Calculated properties

- BiAlO₃ (R3m), ε_biax = +3% in the (0001) plane: PBEsol mean atomic volume 11.8 Å³/atom
- LaScAl2O6 (P4/mmm), at 10 GPa: PBE calculated Eg^dir 2.541 eV